Calculations on In$_{5}$PdNiSr (#44) with r²SCAN yield a volume of 22.9 Å³ per atom.
With r2SCAN+U shifted to the HSE06 gap, we obtain for LiMn2F6 (C2) a computed onset energy in excess of the band gap E$_{g}$ of 0.20 eV, a photon energy at which the direct absorption coefficient reaches 10 μm⁻¹ of 2.69 eV, a direct absorption coefficient at 589 nm of 0.00 per μm and an ideal solar cell efficiency for a 0.5 μm thick absorber with direct absorption only of 5.3 %.